PBEsol predicts that the (100) facet of Co1 P1 S1 in Pca21 (film thickness 8.0 Å) has a mean nearest-neighbour (NN) spacing of 2.147 angstrom, a slab thickness d between the centres of the outermost atoms of 6.559 angstrom and a minimum nearest-neighbour distance of 2.100 angstrom. PBEsol predicts that the (111) facet of Cu3Au-type MnPd3 (film thickness 11.1 Å) has a mean nearest-neighbour (NN) spacing of 2.691 angstrom, a slab thickness d between the centres of the outermost atoms of 8.890 angstrom and a minimum nearest-neighbour distance of 2.673 angstrom.